clean β-Ga₂O₃(010) surface, surface Ga atom (bonded to 4 O; level with the adsorbate-free surface's top heavy atom; one of 2 alike) beside intact adsorbed acetic acid, adsorbate coverage of 0.73 per nm² by r2SCAN ΔSCF on r2SCAN+rVV10 geometries (remark: its lab check passed, but had no case like this; the surface is metastable, as it has a lower form; at best metastable, as a reacted form is lower; a bond of the surface opens) => Ga 2p3/2 binding energy shift relative to the substrate peak 0.03 eV, initial-state part of BE(Ga 2p3/2) − BE(substrate Ga 2p3/2) -0.02 eV, Ga 2p3/2 XPS shift due to final-state effects, measured from the substrate's own peak 0.05 eV